{"compound": "α-cristobalite SiO2(101) with 4.9 single silanols per nm²", "system": "reaction O-Mn(C5H5)* + H2 → O-MnH* + CpH (co-reactant's ligand exchange; following O-H* + MnCp2 → O-Mn(C5H5)* + CpH; the grafted Mn is bonded to one O and one OH of the surface), 1.63 nm² cell", "method": "ωB97M-V//r2SCAN+rVV10", "remark": "r2SCAN+rVV10 missed its lab check on barriers; a lower path may exist; a second program differs on some of this step's energies; the reference surface isn't in its lowest form; the reference surface relaxed to a lower form", "activation barrier relative to the adsorbed state [eV]": 1.34, "transition state energy with respect to the isolated reactants [eV]": 1.25, "activation energy of the reverse reaction starting from the adsorbed products [eV]": 0.82, "energetic span δE, max(E_j − E_i) with state j after state i, desorption included [eV]": 1.34}